{"compound": "AlB2-type MgB2", "space_group": "P6/mmm", "observed": "a = 3.086, c = 3.522 Å (hexagonal)", "method": "DFT (LDA)", "lattice constant a [Å]": 3.042, "lattice constant c [Å]": 3.453}